{"compound": "one Si atom on free-standing monolayer 1H-WS2 with one S vacancy in the upper face", "method": "transition-state theory on HSE06-D3(BJ) on r2SCAN+rVV10 geometries", "remark": "not checked against measurements; bonds of the sheet break open; the atom probably desorbs more easily than it passes; assumes that the spin changes freely; rough, by a factor of ten or more; no tunnelling", "log₁₀ of the TST rate in s⁻¹ for crossing the sheet, starting where a guest arriving from above lands, 25 °C": -62.3, "log₁₀ of the TST rate in s⁻¹ for crossing the sheet, starting where a guest arriving from above lands, 400 °C": -20.6}
{"compound": "reaction Ru(C2H5)Cp(CO)2* → Ru(cyclo[CCHCHCHCH])(C2H5)(CO)2* + H* on Ru(0001) precovered with 7.5 CO per nm²", "system": "lateral cell area: 1.59 nm²", "method": "rev-vdW-DF2", "C-H bond length in the transition state (breaking bond) [Å]": 1.52, "ν_imag of the transition state (magnitude, slab frozen) [cm⁻¹]": 909, "q_Bader(ads) at the TS [e]": -0.69, "ΔZPE‡ (forward) [eV]": -0.14}
{"compound": "interstitial H in amorphous In-Ga-Zn-O with an In:Ga:Zn atomic ratio of 2:1:3", "system": "mean over 4 sites with 1 In + 1 Ga + 1 Zn around the hydroxyl's O, Fermi level at the conduction band minimum, against ½H2", "method": "DFT-HSE06", "remark": "a learned potential made the glass; not checked against measurements", "formation energy of the defect in the +1 charge state [eV]": -0.60}
{"compound": "a-InZnO (In:Zn = 2:1)", "system": "H atom (of a hydroxyl; nearest O at 0.979 and 1.90 Å; its O has Zn at 1.96 Å (which has 4 O), In at 2.18 Å (6 O)) at interstitial H (charge +1; as a hydroxyl; nearest metals Zn at 2.4 Å, Zn at 2.5 Å, In at 2.6 Å, Zn at 2.6 Å and Zn at 3.0 Å)", "method": "DFT-r2SCAN", "remark": "such values missed their lab check, which had only other elements; a learned potential made the glass", "electric quadrupole coupling constant C_Q of the ²H nucleus [MHz]": 0.251, "electric field gradient asymmetry parameter": 0.04}
{"compound": "a-GaZnO (Ga:Zn = 1:2)", "system": "Zn atom (bonded to 4 O at 1.87 to 2.14 Å), quenched structure 7, no defects", "method": "LAK on r2SCAN geometries", "remark": "such values missed their lab check; a learned potential made the glass; the sign means little, as η is near 1", "nuclear quadrupole coupling constant C_Q of ⁶⁷Zn [MHz]": -24.1}
{"compound": "amorphous SiO2 slab carrying 4.1 F atoms per nm² of surface", "system": "etch step (*O)2SiF2 + ClF3(g) → (*O)SiF3 + *OClF2 (ClF3 breaking the Si-O back bond; once the site has reacted with 1 HF), Si center, neighbors before reaction F (1.56 Å), F (1.57 Å), O (1.60 Å) and O (1.60 Å), scission of the 1.60 Å bond, 1.45 nm² cell", "method": "r2SCAN+rVV10", "remark": "one patch of a glass that a learned potential made; one site of one small amorphous model; the surface is metastable, as it has a lower form; charges from the smooth valence density", "net atomic charge of the reacting Si in the TS from Bader analysis [e]": 3.29, "net atomic charge of the reacting O in the TS from Bader analysis [e]": -1.37, "net atomic charge of the reacting Cl in the TS from Bader analysis [e]": 1.28, "net atomic charge of the reacting F in the TS from Bader analysis [e]": -0.77}
{"compound": "clean Co(0001)", "system": "O atom (bonded to C, and to 3 Co of the surface) of intact adsorbed CF3COOH, at a coverage of 1.19/nm²", "method": "RPBE ΔSCF on r2SCAN+rVV10 geometries", "remark": "its lab check passed, but had no case like this", "BE(O 1s) relative to the Fermi edge with single-line experimental calibration [eV]": 531.13}
{"compound": "HfZrO4 (hafnium zirconium oxide)", "space_group": "P21", "system": "interstitial Ar, atomically ordered alloy", "method": "DFT-r2SCAN", "remark": "the guest may have taken a host atom's site", "Bader charge of the Ar atom in charge state +2 [e]": -0.03}
{"compound": "orthorhombic Ni2Si (nickel silicide)", "space_group": "Pnma", "system": "Ga replacing Ni, most favorable crystallographically distinct site", "method": "PBEsol on r2SCAN geometries", "remark": "not checked against measurements", "Ga impurity formation energy, referenced to bulk Ga and bulk Ni [eV]": 1.57}
{"compound": "reaction of NH2OH with SiH3(GeH3) in water to give GeH2(ONH2)(SiH3) and H2", "system": "undissociated solutes at 1 mol L⁻¹ in pure water, no explicit solvent molecules", "method": "ωB97M-V/C-PCM//B3LYP-D4", "remark": "checked against only a few measurements", "ΔrG(25 °C) [kJ/mol]": 11.7}
{"compound": "cubic MgO (magnesium oxide)", "space_group": "Fm-3m", "system": "Tc replacing Mg, charge +2, spin 3/2, about Oh symmetry, nucleus: O with 1 Tc at 2.02 Å and 5 Mg at 2.15 to 2.24 Å, 2.02 Å from the atom with the most spin, mean of 6 alike", "method": "DFT-HSE06", "¹⁷O A_iso [MHz]": -1.65, "uniaxial hyperfine constant b of the oxygen-17 nucleus (A∥ = a + 2b) [MHz]": 3.08, "nuclear quadrupole coupling constant of ¹⁷O [MHz]": -3.00, "asymmetry parameter η": 0.00, "Voronoi spin population of the atom [electrons]": 0.097, "s-projected spin magnetization within the atom's PAW sphere [electrons]": 0.001}
{"compound": "a-InZnO (In:Zn = 1:2)", "system": "O atom (neighbours Zn at 1.90 Å (which has 2 O), Zn at 2.00 Å (4 O), Zn at 2.07 Å (4 O), In at 2.12 Å (5 O); 2.78 Å from the defect) at an O vacancy holding one H (charge 0; as H on metal; the missing O was bonded to 1 In and 3 Zn; nearest metals Zn at 2.0 Å, Zn at 2.3 Å, Zn at 2.3 Å, In at 2.4 Å and Zn at 2.7 Å)", "method": "DFT-r2SCAN", "remark": "not checked against measurements; a learned potential made the glass; it may ionize in a larger cell; this form is never the stable one in HSE06", "A_iso(¹⁷O) [MHz]": -71.0, "oxygen-17 principal hyperfine parameter A of smallest magnitude [MHz]": -57.0, "principal ¹⁷O HFCC (middle in magnitude) [MHz]": -58.0, "¹⁷O hyperfine tensor eigenvalue of greatest magnitude [MHz]": -99.0}
{"compound": "monoclinic ZrO2", "space_group": "P21/c", "system": "vacancy–Sr defect pair (V(O)–Sr(Zr)), charge +1, spin 1/2, on the O site with 3 Zr at a mean 2.09 Å, about C1 symmetry, nucleus: Zr with 7 O at 2.04 to 2.19 Å, 2.17 Å from the atom with the most spin", "method": "PBEsol on HSE06 geometries", "remark": "this charge is never the stable one; the isotropic part is numerically unsure by about 3 MHz; the isotropic part lacks core polarization", "isotropic component of the ⁹¹Zr hyperfine tensor [MHz]": 9.82}
{"compound": "the third intermediate in the aqueous cleavage of the Ge-N bond of GeF3-NHGe(OH)3 (a cluster model of the oxidised surface of a nitride of Ge) by acid hydrolysis with H3O⁺", "system": "3 further explicit waters, etchant at 1 mol/L, associative path; at this point: adduct", "method": "ωB97M-V/SMD//B3LYP-D4", "Ge-N WBO (bond to leaving group)": 0.51, "net atomic charge of the germanium centre from intrinsic atomic orbitals [e]": 1.88, "IAO charge q(N) of the leaving atom [e]": -0.89, "Wiberg bond index of the newly formed Ge–O bond": 0.70}
{"compound": "amorphous multicomponent oxide with In, Ga and Zn cations in a mole ratio of 1:1:2", "system": "O atom (bonded to 2 In and 2 Zn; 3.58 Å from the defect) at interstitial H (charge -1; as a hydroxyl; nearest metals Ga at 2.3 Å, Ga at 2.4 Å, In at 2.8 Å, In at 2.8 Å and Zn at 2.9 Å)", "method": "LAK on r2SCAN geometries", "remark": "such values missed their lab check; a learned potential made the glass; it may ionize in a larger cell; metals trap two of the electrons, and in HSE06 such forms are almost never as stable as charge +1; includes a lasting rearrangement of the glass", "C_Q (e²qQ/h) of ¹⁷O [MHz]": 2.14}
{"compound": "4H-SiC", "space_group": "P63mc", "system": "Mg on Si's site next to Mg on Si's site, 4H polytype, charge +1, spin 5/2, on the hexagonal site of Si and the quasi-cubic site of Si, about Cs symmetry", "method": "DD-PBE0 on HSE06 geometries", "integrated spin density summed over all C sites [electrons]": 4.54, "integrated spin density summed over all Mg sites [electrons]": 0.26, "integrated spin density summed over all Si sites [electrons]": 0.20}